Simulation summary

GGA-PBEsol predicts that a (010) film of Ti3Ir2NiIn2Al (about 13 Å thick (on the ordered crystal's own axes), with Mg for the outermost In) (remark: doubtful: the average over energy may be far from the value at the Fermi level itself, and can even change the other way) has a N(E) within ~0.2 eV of E<sub>F</sub> of 0.863 states/eV per atom. GGA-PBEsol predicts that a film with its surfaces parallel to the (11-20) planes of TaNi<sub>2</sub>P<sub>2</sub> (film thickness ~15 Å, plane indexed on the ordered lattice, Ru replacing the outermost Ni atoms) has a N(E) within ~0.2 eV of E<sub>F</sub> of 0.585 states/eV per atom. GGA-PBEsol predicts that a (101)-oriented Pd<sub>4</sub>NiIn<sub>5</sub> surface (P4/mmm, tetragonal) (film 12.6 angstroms in thickness) has a N(E) within ~0.2 eV of E<sub>F</sub> of 0.415 states/eV per atom. mBEEF gives the (100) surface of TaSiP (P4/nmm) (6.8 Å film) a N(E) within ~0.2 eV of E<sub>F</sub> of 0.386 states/eV per atom. LDA gives a (11-20)-oriented Be<sub>2</sub>Hf surface (P6/mmm, hexagonal) (film 11.3 angstroms in thickness) a N(E) within ~0.2 eV of E<sub>F</sub> of 0.911 states/eV per atom. WC predicts that a (10-10)-oriented Y<sub>3</sub>Pt<sub>2</sub>AgIn<sub>3</sub> surface (P-62m, hexagonal) (film 20.0 angstroms in thickness) (remark: doubtful) has a N(E) within ~0.2 eV of E<sub>F</sub> of 0.593 states/eV per atom. GGA-PBEsol predicts that CaLa<sub>2</sub>Zn (Immm, orthorhombic) has a N(E) within ~0.2 eV of E<sub>F</sub> of 0.973 states/eV per atom and an average Fermi velocity of 3.072 10⁵ m/s. LDA gives a (110)-oriented Sc<sub>5</sub>AuCu<sub>4</sub> surface (P4/mmm, tetragonal) (film 9.2 angstroms in thickness) a N(E) within ~0.2 eV of E<sub>F</sub> of 0.983 states/eV per atom. HSE06 predicts that a (110)-oriented CoNiCuAl<sub>3</sub> surface (P4mm, tetragonal) (film 8.1 angstroms in thickness) has a N(E) within ~0.2 eV of E<sub>F</sub> of 0.302 states/eV per atom, a spin polarization around the Fermi energy of -8.47 % and a largest single-site spin moment (m<sub>max</sub>) of 1.557 Bohr magnetons. HISS gives a (010)-oriented In<sub>2</sub>Al surface (Fddd, orthorhombic) (film 9.7 angstroms in thickness) (remark: doubtful) a N(E) within ~0.2 eV of E<sub>F</sub> of 0.333 states/eV per atom. AM05 gives a (11-20)-oriented Y<sub>3</sub>C<sub>2</sub> surface (R-3m, rhombohedral) (film 7.2 angstroms in thickness) a N(E) within ~0.2 eV of E<sub>F</sub> of 0.368 states/eV per atom. SG4 gives Zr<sub>2</sub>IrZn (P2<sub>1</sub>/m, monoclinic) a N(E) within ~0.2 eV of E<sub>F</sub> of 0.517 states/eV per atom. r2SCAN+D3(BJ) gives a (100)-oriented Au<sub>2</sub>Ag surface (Cmcm, orthorhombic) (film 8.2 angstroms in thickness) a N(E) within ~0.2 eV of E<sub>F</sub> of 0.290 states/eV per atom. r²SCAN predicts that a (110)-oriented Hf<sub>2</sub>FeCu surface (Fm-3m, cubic) (film 8.9 angstroms in thickness) has a N(E) within ~0.2 eV of E<sub>F</sub> of 0.739 states/eV per atom, a spin polarization around the Fermi energy of -16.09 % and a largest single-site spin moment (m<sub>max</sub>) of 1.777 Bohr magnetons. GGA-PBEsol predicts that a (110)-oriented Ir<sub>3</sub>InAl<sub>2</sub> surface (P4/mmm, tetragonal) (film 6.3 angstroms in thickness) has a N(E) within ~0.2 eV of E<sub>F</sub> of 0.685 states/eV per atom. MS-PBEl gives a (010)-oriented YB<sub>2</sub>C surface (Pbam, orthorhombic) (film 13.6 angstroms in thickness) a N(E) within ~0.2 eV of E<sub>F</sub> of 0.231 states/eV per atom. HISS predicts that FeCoAl2 (Fm-3m) has a N(E) within ~0.2 eV of E<sub>F</sub> of 0.250 states/eV per atom and an average Fermi velocity of 7.504 10⁵ m/s. r2SCAN+SOC gives a (100)-oriented LaScRhSi<sub>2</sub> surface (I-4m2, tetragonal) (film 6.2 angstroms in thickness) a N(E) within ~0.2 eV of E<sub>F</sub> of 0.595 states/eV per atom. BEEF-vdW gives a (110)-oriented La<sub>3</sub>Zn<sub>2</sub>Al surface (P4/mmm, tetragonal) (film 7.8 angstroms in thickness) (remark: doubtful) a N(E) within ~0.2 eV of E<sub>F</sub> of 0.964 states/eV per atom. HISS predicts that a (100)-oriented CoPdNi surface (C2/m, monoclinic) (film 10.6 angstroms in thickness) has a N(E) within ~0.2 eV of E<sub>F</sub> of 0.264 states/eV per atom, a spin polarization around the Fermi energy of -19.56 % and a largest single-site spin moment (m<sub>max</sub>) of 2.341 Bohr magnetons. GGA-PBEsol gives a (001)-oriented Ti<sub>3</sub>Ni surface (Cmcm, orthorhombic) (film 6.1 angstroms in thickness) a N(E) within ~0.2 eV of E<sub>F</sub> of 1.637 states/eV per atom. LDA gives Hf4Ru5Sn (P4/mmm) a N(E) within ~0.2 eV of E<sub>F</sub> of 0.244 states/eV per atom. LDA predicts that a (100)-oriented CoNi<sub>3</sub> surface (Imm2, orthorhombic) (film 3.7 angstroms in thickness) (remark: doubtful) has a N(E) within ~0.2 eV of E<sub>F</sub> of 1.811 states/eV per atom and a spin polarization around the Fermi energy of -77.03 %. r²SCAN gives a film with its surfaces parallel to the (10-10) planes of Zr<sub>6</sub>Ga<sub>2</sub>Al (around 13 Å in thickness, indices relative to the ordered structure's axes) a N(E) within ~0.2 eV of E<sub>F</sub> of 1.333 states/eV per atom. GGA-PBEsol predicts that MgNi<sub>2</sub>As (Cmcm, orthorhombic) has a N(E) within ~0.2 eV of E<sub>F</sub> of 0.478 states/eV per atom. AM05 gives the (001) surface of MoNi3 (Pmmn) (8.8 Å film) a N(E) within ~0.2 eV of E<sub>F</sub> of 0.823 states/eV per atom. r2SCAN-L gives a film with its surfaces parallel to the (10-11) planes of Fr<sub>2</sub>BiF<sub>6</sub> (film thickness ~8 Å, plane indexed on the ordered lattice, Br replacing the outermost F atoms) a N(E) within ~0.2 eV of E<sub>F</sub> of 0.238 states/eV per atom. r²SCAN predicts that a (010)-oriented Ca<sub>2</sub>RuSi<sub>2</sub> surface (C2/m, monoclinic) (film 6.4 angstroms in thickness) has a N(E) within ~0.2 eV of E<sub>F</sub> of 0.468 states/eV per atom. TASK predicts that the (001) surface of Sc3Hf4Zr4 (Immm) (17.4 Å film) has a N(E) within ~0.2 eV of E<sub>F</sub> of 1.089 states/eV per atom. HSE06 predicts that a (100)-oriented V<sub>5</sub>Al<sub>3</sub> surface (I-4m2, tetragonal) (film 9.2 angstroms in thickness) has a N(E) within ~0.2 eV of E<sub>F</sub> of 0.500 states/eV per atom. HSE06 gives a (11-20)-oriented CuSnSb surface (P3m1, trigonal) (film 4.0 angstroms in thickness) (remark: doubtful) a N(E) within ~0.2 eV of E<sub>F</sub> of 0.438 states/eV per atom. r²SCAN predicts that a film with its surfaces parallel to the (110) planes of VCoAs (film thickness ~8 Å, plane indexed on the ordered lattice, Fe replacing the outermost Co atoms) (remark: doubtful) has a N(E) within ~0.2 eV of E<sub>F</sub> of 0.282 states/eV per atom, a spin polarization around the Fermi energy of 93.19 % and a largest single-site spin moment (m<sub>max</sub>) of 2.214 Bohr magnetons.